First-principles data

orthorhombic PdInBi [Cmcm, no. 63] by r2SCAN+rVV10 → average volume of palladium atoms by Bader partitioning 18.7 Å³, average volume of indium atoms by Bader partitioning 18.7 Å³, average volume of bismuth atoms by Bader partitioning 32.2 Å³
cubic Sc₆Ir₇Ga₁₆ [Fm3̄m, no. 225] by DFT-r2SCAN → average volume of scandium atoms by Bader partitioning 11.8 Å³, average volume of iridium atoms by Bader partitioning 22.7 Å³, average volume of gallium atoms by Bader partitioning 15.1 Å³
orthorhombic Nb₂NiS₄ [Pnnm, no. 58] by DFT-r2SCAN → average volume of nickel atoms by Bader partitioning 10.1 Å³, average volume of niobium atoms by Bader partitioning 13.2 Å³, average volume of sulfur atoms by Bader partitioning 20.0 Å³
Ca4Rh2Zn3 [C2/m] by DFT-r2SCAN → average volume of calcium atoms by Bader partitioning 17.9 Å³, average volume of rhodium atoms by Bader partitioning 29.7 Å³, average volume of zinc atoms by Bader partitioning 26.2 Å³
tetragonal LaRuAsF [P4/nmm, no. 129] by DFT-r2SCAN → average volume of lanthanum atoms by Bader partitioning 20.1 Å³, average volume of ruthenium atoms by Bader partitioning 17.4 Å³, average volume of arsenic atoms by Bader partitioning 21.1 Å³, average volume of fluorine atoms by Bader partitioning 13.2 Å³
Ag2GaBO4 [I-4] by DFT-r2SCAN → average volume of silver atoms by Bader partitioning 17.0 Å³, average volume of gallium atoms by Bader partitioning 8.1 Å³, average volume of boron atoms by Bader partitioning 1.2 Å³, average volume of oxygen atoms by Bader partitioning 11.7 Å³
Cu2SF [Imma] by DFT-r2SCAN → average volume of copper atoms by Bader partitioning 11.4 Å³, average volume of sulfur atoms by Bader partitioning 19.8 Å³, average volume of fluorine atoms by Bader partitioning 12.8 Å³
orthorhombic La₃Cu₄Ge₄ [Immm, no. 71] by DFT-r2SCAN → average volume of lanthanum atoms by Bader partitioning 22.3 Å³, average volume of copper atoms by Bader partitioning 16.5 Å³, average volume of germanium atoms by Bader partitioning 22.4 Å³
Ni3SnTe5 [P2/m] by DFT-r2SCAN → average volume of nickel atoms by Bader partitioning 13.3 Å³, average volume of tin atoms by Bader partitioning 23.4 Å³, average volume of tellurium atoms by Bader partitioning 27.8 Å³
triclinic C₉H₁₄N₂O₂ [P1̄, no. 2] by r2SCAN+rVV10 → average volume of carbon atoms by Bader partitioning 7.4 Å³, average volume of hydrogen atoms by Bader partitioning 6.0 Å³, average volume of oxygen atoms by Bader partitioning 17.3 Å³, average volume of nitrogen atoms by Bader partitioning 13.2 Å³
hexagonal HfZrSnN [P6̄m2, no. 187] by DFT-r2SCAN → average volume of hafnium atoms by Bader partitioning 14.0 Å³, average volume of zirconium atoms by Bader partitioning 14.8 Å³, average volume of tin atoms by Bader partitioning 26.7 Å³, average volume of nitrogen atoms by Bader partitioning 12.4 Å³
orthorhombic PbBi₂Fe₂TiO₉ [Cmm2, no. 35] by r2SCAN+U → average volume of lead atoms by Bader partitioning 20.9 Å³, average volume of bismuth atoms by Bader partitioning 18.5 Å³, average volume of iron atoms by Bader partitioning 8.5 Å³, average volume of titanium atoms by Bader partitioning 7.4 Å³, average volume of oxygen atoms by Bader partitioning 13.2 Å³
hexagonal TiAu₃Al₂ [P6₃/mmc, no. 194] by DFT-r2SCAN → average volume of titanium atoms by Bader partitioning 11.3 Å³, average volume of gold atoms by Bader partitioning 24.3 Å³, average volume of aluminum atoms by Bader partitioning 8.0 Å³
monoclinic Sr₆AuP₂N [P2₁/c, no. 14] by r2SCAN+rVV10 → average volume of strontium atoms by Bader partitioning 22.1 Å³, average volume of gold atoms by Bader partitioning 48.6 Å³, average volume of phosphorus atoms by Bader partitioning 44.2 Å³, average volume of nitrogen atoms by Bader partitioning 23.1 Å³
tetragonal BaZn₂SnBi [P4/nmm, no. 129] by r2SCAN+rVV10 → average volume of barium atoms by Bader partitioning 28.1 Å³, average volume of zinc atoms by Bader partitioning 19.6 Å³, average volume of tin atoms by Bader partitioning 31.8 Å³, average volume of bismuth atoms by Bader partitioning 33.6 Å³
CaLa2Mg2 [Cmcm] by DFT-r2SCAN → average volume of calcium atoms by Bader partitioning 18.4 Å³, average volume of lanthanum atoms by Bader partitioning 38.0 Å³, average volume of magnesium atoms by Bader partitioning 35.0 Å³
monoclinic Rb₃Tl₂Br₅ [C2/m, no. 12] by r2SCAN+rVV10 → average volume of rubidium atoms by Bader partitioning 29.2 Å³, average volume of thallium atoms by Bader partitioning 34.0 Å³, average volume of bromine atoms by Bader partitioning 44.9 Å³
monoclinic SrBiGaO₅ [C2/c, no. 15] by DFT-r2SCAN → average volume of strontium atoms by Bader partitioning 17.1 Å³, average volume of bismuth atoms by Bader partitioning 12.4 Å³, average volume of gallium atoms by Bader partitioning 9.2 Å³, average volume of oxygen atoms by Bader partitioning 15.4 Å³
MnNb3O8 [Cm] by r2SCAN+U → average volume of manganese atoms by Bader partitioning 10.8 Å³, average volume of niobium atoms by Bader partitioning 9.9 Å³, average volume of oxygen atoms by Bader partitioning 15.1 Å³
monoclinic Sr₅Ge₂ [C2/c, no. 15] by DFT-r2SCAN → average volume of strontium atoms by Bader partitioning 26.6 Å³, average volume of germanium atoms by Bader partitioning 58.8 Å³
tetragonal VFe₂Ni₉ [P4/mmm, no. 123] by DFT-r2SCAN → average volume of vanadium atoms by Bader partitioning 9.0 Å³, average volume of iron atoms by Bader partitioning 10.1 Å³, average volume of nickel atoms by Bader partitioning 11.2 Å³
tetragonal V₅WMo₄ [P4/mmm, no. 123] by DFT-r2SCAN → average volume of vanadium atoms by Bader partitioning 10.6 Å³, average volume of tungsten atoms by Bader partitioning 18.9 Å³, average volume of molybdenum atoms by Bader partitioning 17.8 Å³
tetragonal VMnPd₆ [P4/mmm, no. 123] by DFT-r2SCAN → average volume of vanadium atoms by Bader partitioning 10.0 Å³, average volume of manganese atoms by Bader partitioning 11.0 Å³, average volume of palladium atoms by Bader partitioning 16.1 Å³
CoPd4Zn5 [P4/mmm] by DFT-r2SCAN → average volume of cobalt atoms by Bader partitioning 12.5 Å³, average volume of palladium atoms by Bader partitioning 16.6 Å³, average volume of zinc atoms by Bader partitioning 11.3 Å³